Simulation summary

crystal, symmetry, case, theory, remark, result
amorphous SiO2 with 4.1 OH per nm², -, "band of the bend of OH bonded to Si (the lower in wavenumber of 2 such; 2 modes per cell) at the reacting site before the step O-H* + O-HfCl3* → (O)2HfCl2* + HCl (earlier: HfCl4 binds at O-H and loses Cl as HCl), 1.5 nm² cell", rev-vdW-DF2, "such values missed their lab check in r2SCAN+rVV10; one small patch, and a learned potential made the glass", harmonic freq. (intensity-weighted avg.) 855 cm^-1
beta-Si3N4, P63/m, "C on Si's site next to interstitial O, charge -2, C1 symmetry, further mode above the host's phonon bands: the only one calculated, largest on an N with 2 Si as neighbours", DFT-r2SCAN, "the defect has a further local mode, which wasn't calculated", harmonic vibrational wavenumber 1259 cm^-1
bare Ir(111) surface, -, "band of the bend of CH bonded to two C and Ru (mixed with the C-C stretch of CH bonded to two C and Ru; the highest in wavenumber of 6 such; 2 modes per cell) at the reacting site after the step RuCp2 → Ru(C5H5)* + C5H5*, 1.0 nm² per periodic cell", DFT-PBEsol, such values missed their lab check in r2SCAN+rVV10; the product may have lower forms, harmonic freq. (intensity-weighted avg.) 1401 cm^-1
otherwise hydrogen-terminated Si(110) surface, -, "band of the Ge-Si stretch of SiH3 bonded to Ge (one mode per cell) at the reacting site after the step SiH4(g) → SiH3* + H* (at two bonded surface atoms (bare Ge and bare Ge)), 1.3 nm² per periodic cell", DFT-PBEsol, the product may have lower forms, ω_harm 333 cm^-1